Computed values

Calculations on BCl3 adsorbed on a free monolayer of WS2 (coverage 0.72 per nm², intact) with HSE06-D3//r²SCAN+rVV10 (remark: not checked against measurements) yield an adsorption energy E_ads (negative = exothermic) of -0.56 eV. With scalar-relativistic ωB97M-V, we obtain for an isolated pair of neutral Sr and Pt atoms (lowest electronic state found, relative to the separate atoms) (remark: not checked against measurements; lacks spin-orbit coupling, which matters here) a potential energy of interaction with the atoms 1.1 Å apart of 147.5 eV, a potential energy of interaction with the atoms 1.2 Å apart of 92.10 eV, a potential energy of interaction with the atoms 1.3 Å apart of 57.42 eV, a potential energy of interaction with the atoms 1.4 Å apart of 35.38 eV, a potential energy of interaction with the atoms 1.5 Å apart of 21.27 eV and a potential energy of interaction with the atoms 1.6 Å apart of 12.25 eV. With r2SCAN meta-GGA, we obtain for an O atom (bonded to 2 In and 1 Ga; 3.01 Å from the defect) at an O vacancy (charge +2; the missing O was bonded to 3 In; nearest metals In at 2.1 Å, In at 2.2 Å, In at 2.6 Å, In at 2.7 Å and Zn at 3.6 Å) in amorphous mixed oxide of indium, gallium and zinc in the atomic proportions 3:1:2 (remark: such values missed their lab check; a learned potential made the glass; the sign means little, as η is near 1) a C_Q(¹⁷O) of 5.63 MHz and an EFG asymmetry parameter η of 0.96. With ωB97M-V/SMD//B3LYP-D4, we obtain for SiH(OSiH3)2-SiH3 in an aqueous medium (unreacted, with the bond to be attacked shown as a dash) a bond order (Wiberg) of the Si–Si linkage to the departing fragment of 0.93, a net atomic charge of the silicon centre from intrinsic atomic orbitals of 1.24 e, a q_IAO(leaving Si) of 0.31 e, a highest occupied orbital eigenvalue εH of -9.711 eV and an E_LUMO (possibly a diffuse state) of 0.897 eV. Calculations on O on C's site in 4H-SiC (P63mc) (4H polytype, charge +1, spin 1/2, on the hexagonal site of C, about Cs symmetry, nucleus: Si with 4 C at 1.87 to 1.89 Å, 2.89 Å from the atom with the most spin) with r²SCAN on HSE06 geometries yield a N↑ − N↓ in the atom's Voronoi cell of 0.026 electrons. Calculations on the elementary step Al(N(CH3)2)3* + TiF4* → Al(N(CH3)2)3F* + TiF3* on γ-TiAl(110) with Al termination with RPBE//rev-vdW-DF2 yield an Ea relative to separately adsorbed reactants of 1.25 eV. Calculations on an In atom (bonded to 5 O; 3.63 Å from the defect) at interstitial H (charge -1; as a hydroxyl; nearest metals Zn at 2.0 Å, Zn at 2.2 Å, Zn at 2.6 Å, In at 2.6 Å and Zn at 2.7 Å) in amorphous In-Zn oxide (In:Zn = 1:3) with r2SCAN meta-GGA (remark: such values missed their lab check, which had only other elements; a learned potential made the glass; it may ionize in a larger cell; metals trap two of the electrons, and in HSE06 such forms are almost never as stable as charge +1) yield a ¹¹⁵In quadrupole coupling C_Q (eQV_zz/h) of 240 MHz and an EFG asymmetry parameter η of 0.67. Calculations on slip by [001] on (100) in cubic V (Im-3m, no. 229) with r2SCAN meta-GGA yield a length of the slip vector, b of 2.983 Å. With RPBE on rescaled r²SCAN geometries, we obtain for a free-standing 0.62 nm thick (010) film of orthorhombic TiSi2 (Fddd, no. 70) (a < b < c, 9 atomic layers thick, both surfaces Si-terminated, cut 0.72 Å above the next Ti plane, T = 300 K, transport along [100]) (remark: not checked against measurements) a width-normalized ballistic conductance at ΔEF = -0.2 eV of 3.32 G₀/nm, a width-normalized ballistic conductance at ΔEF = -0.1 eV of 3.43 G₀/nm, a width-normalized ballistic conductance at ΔEF = +0.1 eV of 4.23 G₀/nm and a width-normalized ballistic conductance at ΔEF = +0.2 eV of 4.07 G₀/nm. With PBE0-D3(BJ)//ωB97X-D3(BJ), we obtain for the SnI3 + F⁺ + 2e⁻ channel in the electron ionization of gas-phase SnFI3 (remark: not checked against measurements) a 0 K thermochemical threshold energy of 21.70 eV. Calculations on the reaction 4 Al3Ti(s) + TiCpCl3(g) → 5 TiC(s) + 11 Al(s) + 1/2 [AlCl3]2(g) + 5/2 H2(g) with optB88-vdW//rev-vdW-DF2 (remark: this method missed its lab check, putting depositions too far uphill) yield a reaction energy (electronic) of -2.92 eV, a ΔG at 200 °C with each gas at 1 bar of -4.77 eV, a ΔG at 300 °C with each gas at 1 bar of -5.02 eV and a ΔG at 400 °C with each gas at 1 bar of -5.27 eV. With ωB97M-V//ωB97X-D3(BJ), we obtain for the encounter complex of WO2Cl2 and SiF2 preceding the gas-phase insertion that yields WO2(SiClF2)Cl (multiplicity: singlet) (remark: not checked against measurements) a H(298 K) − ΣH(free reactants, 298 K) of -41.4 kJ mol⁻¹.